When cubic Sr2BiFeO6 (Fm-3m) is calculated with r2SCAN, the mean atomic spin moment of iron including its induced spin density is 4.74 μB.